Compound	Space group	Functional	Atomic volume [Å3/atom]
Zr2Pt2TeS2Se5	Pm	rev-vdW-DF2	22.7